Zr2PbCaO6 (P4mm)
functional: DFT (PBE)
remark: doubtful
hole effective mass (harmonic mean over directions): 0.973 m0

InGa2P3 (P3m1)
functional: r2SCAN meta-GGA
hole effective mass (harmonic mean over directions): 0.234 m0